formula, system, theory, remark, result
a-Al2O3 slab with 7.2 surface OH per nm², "reaction PH3 → PH2* + H* (with the H going to the surface's O), in-plane cell area 1.11 nm²", optB88-vdW//r2SCAN+rVV10, r2SCAN+rVV10 missed its lab check on barriers; includes a surface proton's move; one patch of a glass that a learned potential made; other bonds change too; the slab has a lower form, barrier height measured from the adsorbed state 1.40 eV
reduced-density amorphous InGaZnO4 (ρ = 4.75 g cm⁻³), "Zn atom (neighbours O at 1.96, 1.97, 2.02 and 2.11 Å; nearest metal Zn at 2.99 Å; 4.05 Å from the defect) at an O vacancy (charge +1; the missing O was bonded to 1 In, 1 Ga and 1 Zn; nearest metals In at 1.8 Å, Zn at 2.0 Å, Ga at 2.8 Å, In at 3.6 Å and Zn at 4.0 Å)", HSE06 on r2SCAN geometries, a learned potential made the glass; this form is never the stable one in HSE06, l = 0 component of the spin population in the atom's PAW augmentation sphere -0.001 electrons; p component of the local spin magnetization in the PAW sphere -0.001 electrons; d contribution to the atomic spin moment inside the PAW sphere 0.000 electrons
dissociation of adsorbed cyclo[C(CHCH3)CHCHCHCH] into cyclo[C(CHCH2)CHCHCHCH]* and H* on Ru(0001), -, harmonic transition-state theory on r2SCAN+rVV10//rev-vdW-DF2, the same calculation in rev-vdW-DF2 missed its lab check on barriers, "log10(k_1/s⁻¹), forward step, T = 200 °C 8.2; log10(k_1/s⁻¹), forward step, T = 300 °C 9.0; log10(k_1/s⁻¹), forward step, T = 400 °C 9.6; log10 of the backward rate constant in site⁻¹ s⁻¹ at 300 °C and unit coverages 3.7; log₁₀ of the surface reaction probability per collision from the gas phase at 300 °C 0.0"
alpha-quartz SiO2, "substitutional Al impurity at the Si site adjacent to a substitutional Al impurity at the Si site, charge -1, spin 1/2, about C1 symmetry, nucleus: Si with 4 O at 1.58 to 1.63 Å, 3.59 Å from the atom with the most spin", PBEsol on HSE06 geometries, -, Voronoi spin population of the atom 0.001 electrons
amorphous In-Ga-Zn oxide (In:Ga:Zn = 1:1:2), "Zn atom (neighbours O at 1.88, 1.88 and 2.01 Å; nearest metal Zn at 2.91 Å; 1.94 Å from the defect) at an O vacancy (charge +2; the missing O was bonded to 1 Ga and 2 Zn; nearest metals Zn at 1.9 Å, Zn at 2.1 Å, Ga at 2.6 Å, Ga at 3.1 Å and Zn at 3.2 Å)", r2SCAN ΔSCF, "not checked against measurements; a learned potential made the glass; without the cell's charged background, about 0.2 eV higher per unit of positive charge", Zn 2p XPS binding energy shift vs. the mean over Zn atoms in the defect-free film 0.61 eV
clean Mo(110), "ordered monolayer of the phosphonic acid C12H27O3P (R-PO(OH)2 → RPO3* + H2, R = dodecyl), packing density 3.58 molecules/nm², 1 per supercell", BEEF-vdW on rev-vdW-DF2 geometries, not checked against measurements, "per-molecule reaction energy ΔE_r (from the uncoated surface and gaseous reactant, ΔE_r < 0 favorable) -3.75 eV; work function of the bare surface 4.79 eV"
third intermediate in the aqueous cleavage of the Si-O bond of Si(OH)F2-OSiH3 (a cluster model of SiO2) by HO2⁻ (keeping its O-O bond), "3 further explicit waters, etchant at 1 mol/L, associative path; at this point: adduct", B3LYP-D4/C-PCM, -, Si(central)–O(leaving) bond length 1.994 Å
one S atom filling a monovacancy 3.9 Å beneath the Pd(100) surface, -, rev-vdW-DF2, this method missed its lab check on pure metals, "substitution energy ΔE_sub (S reservoir: H2S gas minus H2, Pd reservoir: solid Pd) -0.10 eV"